Computed values

crystal & symmetry & system & method & remark & result \\
\hline
V3W6Cr2 & - & (110)-oriented film, about 8 Å thick (on the ordered crystal's own axes), with Mo for the outermost Cr & PBEsol+DMFT & - & largest long-lived d-shell local moment in the paramagnetic state 0.299 μ_B; largest equal-time local magnetic moment of any d shell 1.951 μ_B; QP mass enhancement 1.137 \\
TiCl2 & C2/m & sheet, 1 layer & PBEsol+DMFT & - & largest long-lived d-shell local moment in the paramagnetic state 0.159 μ_B; largest equal-time local magnetic moment of any d shell 1.556 μ_B \\
Sc2Co3Al & - & (10-10)-oriented film, about 9 Å thick (on the ordered crystal's own axes), with Ni for the outermost Co & PBEsol+DMFT & - & largest long-lived d-shell local moment in the paramagnetic state 0.267 μ_B; largest equal-time local magnetic moment of any d shell 1.434 μ_B; QP mass enhancement 1.370 \\
NbCo & Pnma & - & PBEsol+DMFT & - & largest long-lived d-shell local moment in the paramagnetic state 0.127 μ_B; largest equal-time local magnetic moment of any d shell 1.740 μ_B; QP mass enhancement 1.241 \\
LiTaCoAl & F-43m & - & PBEsol+DMFT & - & largest long-lived d-shell local moment in the paramagnetic state 0.000 μ_B; largest equal-time local magnetic moment of any d shell 1.411 μ_B \\
Co5NiAg2 & Cm & neutral Co vacancy (V_Co) (site 1 of 5), 24-atom cell & PBEsol+DMFT & - & largest long-lived d-shell local moment in the paramagnetic state 1.353 μ_B; largest equal-time local magnetic moment of any d shell 1.776 μ_B \\
K2NiPbN6O12 & Fm-3 & neutral O vacancy (V_O), 44-atom cell & PBEsol+DMFT & - & largest long-lived d-shell local moment in the paramagnetic state 1.673 μ_B; largest equal-time local magnetic moment of any d shell 1.792 μ_B \\
D019 Ni3In & - & - & PBEsol+DMFT & - & largest long-lived d-shell local moment in the paramagnetic state 0.172 μ_B; largest equal-time local magnetic moment of any d shell 1.001 μ_B \\
CoPt3 & Pm-3m & substitutional Cd impurity at the Pt site (Cd_Pt), 1 in 24 & PBEsol+DMFT & - & largest long-lived d-shell local moment in the paramagnetic state 1.651 μ_B; largest equal-time local magnetic moment of any d shell 1.926 μ_B \\
Y3Co2Zn(110) & P4/mmm & 9.4 Å film & PBEsol+DMFT & - & largest long-lived d-shell local moment in the paramagnetic state 0.333 μ_B; largest equal-time local magnetic moment of any d shell 1.474 μ_B; QP mass enhancement 1.282 \\
Mn4CrO8 & C2/m & - & PBEsol+DMFT & not the ground state & largest long-lived d-shell local moment in the paramagnetic state 4.797 μ_B; largest equal-time local magnetic moment of any d shell 4.817 μ_B \\
Mn3Ru3ZnP4 & P-6m2 & B substituting for P (9-fold site), 1 in 12 & PBEsol+DMFT & - & largest long-lived d-shell local moment in the paramagnetic state 2.634 μ_B; largest equal-time local magnetic moment of any d shell 3.038 μ_B \\
HfTi3CrC5 & R3m & neutral Hf on the Cr site (Hf_Cr), 40-atom cell & PBEsol+DMFT & - & largest long-lived d-shell local moment in the paramagnetic state 0.488 μ_B; largest equal-time local magnetic moment of any d shell 1.957 μ_B \\
Ti3Ga2O & P4132 & substitutional Pb impurity at the Ga site (Pb_Ga), 1 in 8 & PBEsol+DMFT & - & largest long-lived d-shell local moment in the paramagnetic state 0.122 μ_B; largest equal-time local magnetic moment of any d shell 1.598 μ_B \\
AlB2-type NbB2 & P6/mmm & - & PBEsol+DMFT & - & largest long-lived d-shell local moment in the paramagnetic state 0.036 μ_B; largest equal-time local magnetic moment of any d shell 1.678 μ_B \\
MgMnAu2 & - & (110) film, about 9 Å thick & PBEsol+DMFT & - & largest long-lived d-shell local moment in the paramagnetic state 3.847 μ_B; largest equal-time local magnetic moment of any d shell 3.912 μ_B \\
La3NiIr2Zn3 & P-62m & - & PBEsol+DMFT & - & largest long-lived d-shell local moment in the paramagnetic state 0.032 μ_B; largest equal-time local magnetic moment of any d shell 0.914 μ_B; QP mass enhancement 1.035 \\
NbMnAu2 & P4/mmm & - & PBEsol+DMFT & - & largest long-lived d-shell local moment in the paramagnetic state 3.792 μ_B; largest equal-time local magnetic moment of any d shell 3.898 μ_B \\
ZrNbMn4 & F-43m & - & PBEsol+DMFT & - & largest long-lived d-shell local moment in the paramagnetic state 1.127 μ_B; largest equal-time local magnetic moment of any d shell 2.342 μ_B \\
MgNi2P2 & I4/mmm & substitutional Co impurity at the Ni site (Co_Ni), 1 in 10 & PBEsol+DMFT & - & largest long-lived d-shell local moment in the paramagnetic state 0.208 μ_B; largest equal-time local magnetic moment of any d shell 1.345 μ_B \\
CrPdPt3 & Cm & - & PBEsol+DMFT & - & largest long-lived d-shell local moment in the paramagnetic state 3.602 μ_B; largest equal-time local magnetic moment of any d shell 3.831 μ_B \\
LuCoH3(100) & Cmcm & 3.5 Å film & PBEsol+DMFT & - & largest long-lived d-shell local moment in the paramagnetic state 0.831 μ_B; largest equal-time local magnetic moment of any d shell 1.435 μ_B \\
CoGeO3 & C2/c & neutral O vacancy (site 2 of 3), 40-atom cell & PBEsol+DMFT & - & largest long-lived d-shell local moment in the paramagnetic state 2.899 μ_B; largest equal-time local magnetic moment of any d shell 2.920 μ_B \\
CrMnO4 & Cmcm & substitutional Sc impurity at the Cr site (Sc_Cr), 1 in 6 & PBEsol+DMFT & not the ground state & largest long-lived d-shell local moment in the paramagnetic state 4.482 μ_B; largest equal-time local magnetic moment of any d shell 4.545 μ_B \\
MnCo4 & P-1 & - & PBEsol+DMFT & - & largest long-lived d-shell local moment in the paramagnetic state 2.697 μ_B; largest equal-time local magnetic moment of any d shell 3.110 μ_B \\
HfTaNbWSi2 & Cm & - & PBEsol+DMFT & - & largest long-lived d-shell local moment in the paramagnetic state 0.088 μ_B; largest equal-time local magnetic moment of any d shell 1.725 μ_B; QP mass enhancement 1.026 \\
HoFe3C2 & P6/mmm & - & PBEsol+DMFT & - & largest long-lived d-shell local moment in the paramagnetic state 0.416 μ_B; largest equal-time local magnetic moment of any d shell 1.737 μ_B; QP mass enhancement 1.558 \\
Ni2VPO7 & Cm & - & PBEsol+DMFT & - & largest long-lived d-shell local moment in the paramagnetic state 1.872 μ_B; largest equal-time local magnetic moment of any d shell 1.909 μ_B \\
La2Rh4NiAs3 & C222 & - & PBEsol+DMFT & - & largest long-lived d-shell local moment in the paramagnetic state 0.323 μ_B; largest equal-time local magnetic moment of any d shell 1.217 μ_B \\
Fe3Si & Fm-3m & Au substituting for Si, 1 in 8 & PBEsol+DMFT & - & largest long-lived d-shell local moment in the paramagnetic state 2.397 μ_B; largest equal-time local magnetic moment of any d shell 2.650 μ_B \\
PdGaF6 & P-1 & - & PBEsol+DMFT & - & largest long-lived d-shell local moment in the paramagnetic state 0.898 μ_B; largest equal-time local magnetic moment of any d shell 1.155 μ_B \\
Mn10Ge3Si3 & P-62m & - & PBEsol+DMFT & - & largest long-lived d-shell local moment in the paramagnetic state 3.007 μ_B; largest equal-time local magnetic moment of any d shell 3.289 μ_B \\